Computed values

Pca2₁ Hf₀.₅Zr₀.₅O₂ with 12.5% Sc on cation sites, compensated by vacancies on 3.12% of O sites, (111) film with ε_xx = ε_yy = -2% in the film plane, one quasirandom Hf₁₄Zr₁₄Sc₄O₆₂ supercell, monodomain, index 1 for the long axis, index 3 for the polarization direction relative to fluorite | DFT-LDA (remark: not checked against measurements; the polar phase is strongly distorted) | piezoelectric coefficient e31 4.12 C/m2 | piezoelectric coefficient e32 -1.87 C/m2 | piezoelectric coefficient e15 0.27 C/m2 | piezoelectric coefficient e24 1.94 C/m2
Pca2₁ Hf₀.₅Zr₀.₅O₂ with 6.25% Ti on the cation sites, (111) film with ε_xx = ε_yy = +3% in the film plane, one quasirandom Hf₁₅Zr₁₅Ti₂O₆₄ supercell, monodomain, index 1 for the long axis, index 3 for the polarization direction relative to fluorite | r2SCAN+rVV10 (remark: not checked against measurements; linear only in small strains) | piezoelectric coefficient e31 -8.37 C/m2 | piezoelectric coefficient e32 -6.23 C/m2 | piezoelectric coefficient e15 -0.63 C/m2 | piezoelectric coefficient e24 0.69 C/m2
polar orthorhombic (Pca21) Hf0.5Zr0.5O2 with Mo on 12.5% of the cation sites and compensating vacancies on 6.25% of the cation sites, stress-free, one quasi-random Zr14Hf12Mo4O64 cell, single domain, axis 1 the long one and 3 along the polarization as counted from fluorite | r²SCAN (remark: not checked against measurements; the polar phase is strongly distorted) | piezoelectric coefficient e31 -2.33 C/m2 | piezoelectric coefficient e32 -1.18 C/m2 | piezoelectric coefficient e15 -0.54 C/m2 | piezoelectric coefficient e24 0.14 C/m2
wurtzite GaN containing 16.7 at.% boron relative to total cations, (0001)-oriented film at 0% biaxial strain, single Ga₄₀B₈N₄₈ special quasirandom structure, monodomain | GGA-PBEsol (remark: not checked against measurements) | piezoelectric coefficient e31 -0.43 C/m2 | piezoelectric coefficient e15 -0.24 C/m2 | e31,eff of a substrate-clamped thin film -0.34 C/m2
polar orthorhombic (Pca21) Hf0.5Zr0.5O2 with Ga on 6.25% of the cation sites and compensating vacancies on 1.56% of the O sites, (001) film at -3% biaxial strain, one quasi-random Hf15Zr15Ga2O63 cell, single domain, axis 1 the long one and 3 along the polarization as counted from fluorite | DFT-LDA (remark: not checked against measurements) | piezoelectric coefficient e31 0.16 C/m2 | piezoelectric coefficient e32 -1.63 C/m2 | piezoelectric coefficient e15 0.18 C/m2 | piezoelectric coefficient e24 1.10 C/m2
polar orthorhombic (Pca21) Hf0.5Zr0.5O2 with Si on 6.25% of the cation sites and uncompensated vacancies on 3.12% of the O sites, stress-free, one quasi-random Hf15Zr15Si2O62 cell, single domain, axis 1 the long one and 3 along the polarization as counted from fluorite | HSE (remark: not checked against measurements; the polar phase is strongly distorted) | piezoelectric coefficient e31 -2.31 C/m2 | piezoelectric coefficient e32 -1.41 C/m2 | piezoelectric coefficient e15 -0.36 C/m2 | piezoelectric coefficient e24 0.46 C/m2
Pca2₁ HfO₂ with 3.12% Sr on cation sites, compensated by vacancies on 1.56% of O sites, (001) film with ε_xx = ε_yy = -3% in the film plane, one quasirandom Hf₃₁SrO₆₃ supercell, monodomain, index 1 for the long axis, index 3 for the polarization direction relative to fluorite | GGA-PBEsol (remark: not checked against measurements) | piezoelectric coefficient e31 -0.59 C/m2 | piezoelectric coefficient e32 -1.65 C/m2 | piezoelectric coefficient e15 0.04 C/m2 | piezoelectric coefficient e24 0.78 C/m2
polar orthorhombic (Pca21) Hf0.5Zr0.5O2 with Sc on 12.5% of the cation sites and compensating vacancies on 3.12% of the O sites, stress-free, one quasi-random Hf14Zr14Sc4O62 cell, single domain, axis 1 the long one and 3 along the polarization as counted from fluorite | DFT-LDA (remark: not checked against measurements; the polar phase is strongly distorted) | piezoelectric coefficient e31 0.89 C/m2 | piezoelectric coefficient e32 -0.95 C/m2 | piezoelectric coefficient e15 0.36 C/m2 | piezoelectric coefficient e24 1.04 C/m2
wurtzite GaN with Ca on 16.7% of the cation sites and Si on 16.7% of the cation sites, (0001) film at -2% biaxial strain, one quasi-random Ga32Ca8Si8N48 cell, single domain | r²SCAN (remark: not checked against measurements) | piezoelectric coefficient e31 -0.66 C/m2 | piezoelectric coefficient e15 -0.44 C/m2 | e31,eff of a substrate-clamped thin film -0.72 C/m2
Pca2₁ ZrO₂ with 18.8% Gd on cation sites, compensated by vacancies on 4.69% of O sites, zero external stress, one Zr₂₆Gd₆O₆₁ SQS supercell, one domain, index 1 for the long axis and 3 for the polar axis, pointing along P relative to fluorite | DFT-LDA (remark: not checked against measurements; the polar phase is strongly distorted; a more distorted form of the stress-free polar phase is lower; linear only in small strains) | piezoelectric coefficient e31 2.62 C/m2 | piezoelectric coefficient e32 0.25 C/m2 | piezoelectric coefficient e15 0.29 C/m2 | piezoelectric coefficient e24 0.94 C/m2
ZrO₂ (polar orthorhombic, Pca2_1) co-doped with La on 6.25% and Y on 6.25% of cation sites, with charge-compensating vacancies on 3.12% of the O sublattice, zero external stress, one Zr₂₈La₂Y₂O₆₂ SQS supercell, one domain, index 1 for the long axis and 3 for the polar axis, pointing along P relative to fluorite | r²SCAN (remark: not checked against measurements; the polar phase is strongly distorted) | piezoelectric coefficient e31 0.39 C/m2 | piezoelectric coefficient e32 -0.96 C/m2 | piezoelectric coefficient e15 0.03 C/m2 | piezoelectric coefficient e24 0.93 C/m2
ZrO₂ (polar orthorhombic, Pca2_1) co-doped with Gd on 6.25% and Ga on 6.25% of cation sites, with charge-compensating vacancies on 3.12% of the O sublattice, zero external stress, one Zr₂₈Gd₂Ga₂O₆₂ SQS supercell, one domain, index 1 for the long axis and 3 for the polar axis, pointing along P relative to fluorite | GGA-PBEsol (remark: not checked against measurements) | piezoelectric coefficient e31 -0.11 C/m2 | piezoelectric coefficient e32 -2.08 C/m2 | piezoelectric coefficient e15 0.19 C/m2 | piezoelectric coefficient e24 0.89 C/m2
wurtzite GaN containing 4.17 at.% antimony relative to total cations, zero pressure, one Ga₄₆Sb₂N₄₈ SQS, single-domain state | DFT-LDA (remark: not checked against measurements) | piezoelectric coefficient e31 -0.38 C/m2 | piezoelectric coefficient e15 -0.27 C/m2 | e31,eff of a substrate-clamped thin film -0.45 C/m2
HfO₂ (polar orthorhombic, Pca2_1) co-doped with Gd on 12.5% and Si on 6.25% of cation sites, with charge-compensating vacancies on 3.12% of the O sublattice, zero external stress, one Hf₂₆Gd₄Si₂O₆₂ SQS supercell, one domain, index 1 for the long axis and 3 for the polar axis, pointing along P relative to fluorite | DFT-LDA (remark: not checked against measurements; the polar phase is strongly distorted) | piezoelectric coefficient e31 -1.47 C/m2 | piezoelectric coefficient e32 -1.37 C/m2 | piezoelectric coefficient e15 -0.03 C/m2 | piezoelectric coefficient e24 0.73 C/m2
polar orthorhombic (Pca21) ZrO2 with Er on 6.25% of the cation sites and compensating vacancies on 1.56% of the O sites, (001) film at -2% biaxial strain, one quasi-random Zr30Er2O63 cell, single domain, axis 1 the long one and 3 along the polarization as counted from fluorite | r2SCAN+rVV10 (remark: not checked against measurements) | piezoelectric coefficient e31 -0.42 C/m2 | piezoelectric coefficient e32 -1.97 C/m2 | piezoelectric coefficient e15 0.03 C/m2 | piezoelectric coefficient e24 0.84 C/m2
Pca2₁ ZrO₂ with 18.8% Al on cation sites, compensated by vacancies on 4.69% of O sites, zero external stress, one Zr₂₆Al₆O₆₁ SQS supercell, one domain, index 1 for the long axis and 3 for the polar axis, pointing along P relative to fluorite | r2SCAN+rVV10 (remark: not checked against measurements; the polar phase is strongly distorted) | piezoelectric coefficient e31 -0.08 C/m2 | piezoelectric coefficient e32 -0.99 C/m2 | piezoelectric coefficient e15 0.07 C/m2 | piezoelectric coefficient e24 1.17 C/m2